{"compound": "OH-terminated α-cristobalite SiO2(101) bearing 4.9 single Si–OH groups per square nanometer", "system": "C atom (in C3H9AlNO; bonded to H, O and 2 C) of the adsorbed product of the step O-AlMe(OiPr)* + NH3 → O-Al(NH2)(OiPr)* + CH4 (earlier: AlMe2(OiPr) monomer binds at O-H and loses Me as CH4), surface concentration Γ = 0.61 nm⁻²", "method": "r2SCAN+rVV10", "remark": "the product may have lower forms", "bond length C-H [Å]": 1.10, "bond length C-O [Å]": 1.42, "bond length C-C [Å]": 1.52, "height above the adsorbate-free surface's top heavy atom [Å]": 2.3}